Simulation summary

crystal & symmetry & case & theory & surface energy [J/m²] \\
\hline
CaNb$_2$O$_4$(110) surface & Pbcm & terminated by 2 Nb over 4 O and Ca & r²SCAN & 1.8 \\